{"formula": "In3S4", "sg": "P-43m, No. 215", "xc": "PBEsol", "aggregate shear-wave velocity VS [km/s]": 0.787, "Debye temperature derived from elastic moduli [K]": 89.08}
{"formula": "Co3Ni3Pd2", "sg": "Pmmm", "xc": "PBEsol", "formation energy per atom [eV atom⁻¹]": 0.06}
{"formula": "SrCuTeO6", "sg": "P-31c, No. 163", "xc": "r2SCAN", "electronic density of states near the Fermi level (within about 0.4 eV) [states/eV per atom]": 0.490}
{"formula": "MgNbRuAl", "sg": "F-43m, No. 216", "xc": "LDA", "cell volume per atom [Å³/atom]": 14.9}
{"formula": "Ga5NAs2Sb2", "sg": "R3m, No. 160", "xc": "PBEsol", "cell volume per atom [Å³/atom]": 22.6}
{"formula": "Pd10Au2SeS", "sg": "I4/mmm, No. 139", "case": "uniaxial strain ε = +2% along [001]", "xc": "vdW-DF2", "electronic density of states near the Fermi level (within about 0.4 eV) [states/eV per atom]": 0.637}
{"formula": "In2PSb", "sg": "P-4m2, No. 115", "case": "at a pressure of 1.5 GPa", "xc": "r²SCAN+SOC", "remark": "doubtful", "electronic density of states near the Fermi level (within about 0.2 eV) [states/eV per atom]": 0.363}
{"formula": "C6H8O4", "sg": "P1, No. 1", "case": "at a pressure of 1 GPa", "xc": "HSE06+D3", "calculated band gap Eg [eV]": 4.66}